DFT (r2SCAN) run on MgBe4O5 (space group #36) finished: magnetic moment = 0.00 μ_B/atom
r²SCAN+rVV10 run on DyB2O4Cl (space group #2) finished: ΔH_f = -2.96 eV per atom
DFT-PBE run on Sr3Si2O7 (space group #139) finished: bulk modulus B_0 = 146 GPa
hybrid DFT (HSE06) run on cubic double perovskite Cs2BiCuBr6 finished: calculated smallest valence-to-conduction band separation at the same k-point = 2.80 eV
r²SCAN+rVV10 run on CsRb3AuI3 (space group #221) finished: volume per atom = 49.5 Å³ per atom
r²SCAN+rVV10 run on Mn2TlAsTe (space group #156) finished: theoretical density = 6.47 g/cm^3, decomposition energy (negative if stable) = 37 meV per atom, cohesive energy = 3.35 eV per atom
DFT (r2SCAN) run on LiN (space group #47) finished: theoretical density = 1.93 g/cm^3, decomposition energy (negative if stable) = -84 meV per atom, cohesive energy = 3.57 eV per atom, DOS at the Fermi level = 0.20 per eV per atom
DFT (r2SCAN) run on Zr2Fe3Si4 (space group #64), spin polarization neglected finished: volume per atom = 13.4 Å³ per atom
r²SCAN+U run on MnV2O5 (space group #15) finished: theoretical density = 3.97 g/cm^3, decomposition energy (negative if stable) = 32 meV per atom
HSE06 with spin-orbit coupling run on PbAl2Te4 (space group I-4) finished: E_g,dir − E_g (HSE06+SOC) = 0.09 eV, HSE06 energy gap without minus with spin-orbit interaction = 0.61 eV
r²SCAN+U run on double perovskite La2CoIrO6 finished: ΔH_f = -2.50 eV per atom
DFT (r2SCAN) run on SrSO4 (strontium sulphate) (space group #63) finished: ΔH_f = -2.42 eV per atom; vs observed: SrSO4 (Pnma): formation enthalpy -1444.7 kJ/mol, or -2.4956 eV/atom (298 K)
DFT (r2SCAN) run on Ta2NbN3 (space group #187) finished: theoretical density = 12.73 g/cm^3, decomposition energy (negative if stable) = 21 meV per atom, cohesive energy = 7.46 eV per atom, DOS at the Fermi level = 0.04 per eV per atom
DFT (r2SCAN) run on Ba2Mn2Sb2O (space group P63/mmc) finished: theoretical density = 5.54 g/cm^3, decomposition energy (negative if stable) = -46 meV per atom, cohesive energy = 4.02 eV per atom
DFT-PBE run on V2SiS (space group #187) finished: shear modulus of elasticity = 96 GPa, Young's modulus of elasticity = 242 GPa
DFT (r2SCAN) run on HfNi4Ga3 (space group Im-3m) finished: theoretical density = 9.94 g/cm^3, cohesive energy = 4.53 eV per atom, DOS at the Fermi level = 0.56 per eV per atom
HSE06+D3 run on Tl2AgCuF6 (space group #225) finished: magnetic moment = 0.00 μ_B/atom
r²SCAN+D4 run on Ga2S3 (digallium trisulfide) (space group #14) finished: ΔH_f = -0.77 eV per atom; vs observed: Ga2S3 (Cc): formation enthalpy -122.8 kcal/mol, or -1.065 eV/atom (298 K)
DFT (r2SCAN) run on K3Ru2O8 (space group R-3m) (remark: the magnetic order is undecided) finished: maximum atomic magnetic moment μ_max = 0.60 Bohr magnetons, saturation magnetic polarisation J_s = 0.16 T, spin polarization ratio at the Fermi energy (absolute value) = 100 %, FM stabilisation energy against the most favourable competing order = 3 meV per magnetic atom
hybrid DFT (HSE06) run on SrSnN2 (space group #166) finished: calculated smallest valence-to-conduction band separation at the same k-point = 2.24 eV
DFT (r2SCAN) run on Rb2TaBr6Cl (space group #227) finished: ΔH_f = -1.48 eV per atom
hybrid DFT (HSE06) run on LiMg4GaO6 (space group #12) finished: calculated smallest valence-to-conduction band separation at the same k-point = 6.20 eV, theoretical density = 4.12 g/cm^3
DFT (r2SCAN) run on NaSbTeO6 (space group #146) finished: bulk modulus B_0 = 56 GPa
DFT-PBE run on Tb2Pt3AuGe2 (space group #4), spin polarization neglected finished: ΔH_f = -0.91 eV per atom
HISS run on ordered Cs0.5K0.5Sn (space group #15) finished: calculated bandgap energy E_g from HISS = 1.47 eV, calculated excess of the smallest direct bandgap over the fundamental bandgap at the HISS level = 0.06 eV
r²SCAN+rVV10 run on LiCaF3 (space group Cmcm) finished: volume per atom = 11.6 Å³ per atom
DFT (r2SCAN) run on Pb4CuO5 (space group P21/m) finished: maximum atomic magnetic moment μ_max = 0.53 Bohr magnetons, saturation magnetic polarisation J_s = 0.00 T, FM stabilisation energy against the most favourable competing order = -114.7 meV per magnetic atom
DFT-PBEsol run on TlAgCd2Se4 (space group #121) finished: magnetic moment = 0.00 μ_B/atom
DFT (r2SCAN) run on Ag2RuTaO6 (space group #14) finished: theoretical density = 8.50 g/cm^3, decomposition energy (negative if stable) = 41 meV per atom, cohesive energy = 5.18 eV per atom, DOS at the Fermi level = 0.08 per eV per atom
DFT (r2SCAN) run on LuMg2TaN4 (space group #13) finished: decomposition energy (negative if stable) = 27 meV per atom
r²SCAN+rVV10 run on SrCoS2 (space group #63) finished: theoretical density = 4.09 g/cm^3, decomposition energy (negative if stable) = 64 meV per atom, cohesive energy = 4.70 eV per atom
DFT (r2SCAN) run on Li3Mn3GeAs2 (space group #189) finished: maximum atomic magnetic moment μ_max = 3.83 Bohr magnetons, saturation magnetic polarisation J_s = 0.00 T, spin polarization ratio at the Fermi energy (absolute value) = 0.0 %, FM stabilisation energy against the most favourable competing order = -143 meV per magnetic atom